InGaZnO4 with an amorphous structure, 13 O atoms (those within 4 Å of the defect) at an O vacancy (charge 0; the missing O was bonded to 1 In and 2 Ga; nearest metals Ga at 1.6 Å, Ga at 1.8 Å, In at 2.3 Å, Zn at 2.9 Å and Zn at 3.0 Å) / r²SCAN (remark: not checked against measurements; a learned potential made the glass) / site-averaged initial-state O 1s CLBE shift relative to the same sites without the defect 0.11 eV